ωB97X-D3(BJ) predicts that gaseous NiH(acac)⁺ (doublet, cation of: (acetylacetonato)hydridonickel) has a distance from central Ni to ligand H of 1.409 angstrom, a distance from central Ni to ligand O of 1.794 angstrom, a H-Ni-O bond angle of 91 degrees and an O–Ni–O valence angle of 108 degrees.
ωB97X-D3(BJ) predicts that gaseous NiHI⁻ (doublet, anion of: hydridoiodonickel) has a Ni–H distance of 1.542 angstrom, a Ni–I distance of 2.488 angstrom and a H-Ni-I bond angle of 180 degrees.
ωB97X-D3(BJ) gives the gas-phase ligand exchange NiCp2 + AlH3 → NiHCp + AlH2Cp a Ni-H bond length in the first product (bond formed by the reaction) of 1.54 angstrom, a Ni-H Mayer BO (bond formed, product 1) of 0.97, a Ni Hirshfeld charge (first product) of 0.21 e, a length of the newly formed Al–C bond in the second product of 2.23 angstrom, a MBO of the newly formed Al–C bond in product 2 of 1.88 and a Hirshfeld charge at the Al center of the second product of 0.40 e.